Task: estimate the HLE16 result for the (11$\bar{2}$0) surface plane of In$_{2}$Al$_{3}$P$_{3}$Sb$_{2}$ (space group R3m, #160) (4.2 Å slab).
Answer: ionization energy 6.60 eV

Q: What does MS-B86bl give for a neutral $\mathrm{O_{i}}$ center in Ta$_{2}$Pd$_{9}$Te (space group P4/mmm, #123) (24 atoms per supercell, pure elements as reference) (remark: doubtful: it includes the strain energy of another functional's geometry)?
A: The energy of formation is -0.29 eV.

Task: estimate the HSE12s result for Sc4Li2AlGa3 (space group Amm2).
Answer: theoretical band gap E$_{g}$ 0.00 eV

Task: estimate the DFT-PBEsol result for RhPdZnAl (space group P4mm, #99).
Answer: average volume per atom 13.5 Å^3/atom

Task: estimate the HSEsol result for In$_{4}$NPAs$_{2}$ (space group Pmm2, #25).
Answer: theoretical HOMO-LUMO energy gap ΔE$_{HL}$ 0.000 eV

Q: What does DFT-PBEsol give for K3RbAl4As4O2 (space group P1) (remark: doubtful)?
A: The direction-averaged hole mass m$_{h}$ (harmonic mean) is 0.422 m_0.

Q: What does PET-OMat-S (machine-learned potential) give for a $\mathrm{Rh_{Ta}}$ center in orthorhombic lanthanum tantalate (1 out of 4)?
A: The substitution energy E$_{sub}$ is 8.83 eV.

Task: estimate the hybrid DFT (HSE06) result for the (10$\bar{1}$0) surface plane of ZrRhGa (space group P$\bar{6}$2m, #189) (18.7 Å slab) (remark: doubtful: it includes the strain energy of another functional's geometry).
Answer: specific surface energy 2.12 J m-2

Task: estimate the DFT (LDA) result for a sheet of Zr3S5Te (space group P31m) (2 layers).
Answer: ionization energy 6.10 eV

Q: What does DFT (LDA) give for vanadium replacing Ti in Ag$_{2}$CuTiS$_{4}$ (space group I$\bar{4}$2m, #121) (1 out of 4)?
A: The mean density of states in a window of roughly ±0.4 eV centred on E$_{F}$ is 0.479 states/eV per atom.

Q: What does DFT (LDA) give for Ba2TlPCl2 (space group P-6m2) (remark: doubtful: it includes the strain energy of another functional's geometry)?
A: The formation enthalpy is -1.41 eV/atom.

Q: What does DFT (r2SCAN) give for a $\mathrm{Se_{W}}$ center in tungsten diarsenide (WAs$_{2}$) (space group C2/m, #12) (1 out of 12)?
A: The mean density of states in a window of roughly ±0.4 eV centred on E$_{F}$ is 0.361 states/eV per atom.

Task: estimate the SOGGA result for RbKCdSn (space group Amm2, #38).
Answer: formation enthalpy -0.16 eV/atom

Task: estimate the DFT-PBEsol result for a (11-20) film of AuSnAs (about 8 Å thick (on the ordered crystal's own axes), with Hg for the outermost Au).
Answer: mean density of states in a window of roughly ±0.2 eV centred on E$_{F}$ 0.397 states/eV per atom

Task: estimate the HISS result for the (010) surface of ScInN2 (space group Pmc21) (6.1 Å film) (remark: doubtful: it includes the strain energy of another functional's geometry).
Answer: specific surface energy 1.41 J m-2

Q: What does PBEsol+DMFT give for a $\mathrm{Pt_{Co}}$ center in Nb$_{2}$Fe$_{3}$Co (space group R$\bar{3}$m, #166) (1 out of 4)?
A: The largest local d moment surviving at long times in the paramagnet is 0.972 μB and the highest instantaneous on-site magnetic moment of the d electrons is 2.061 μB.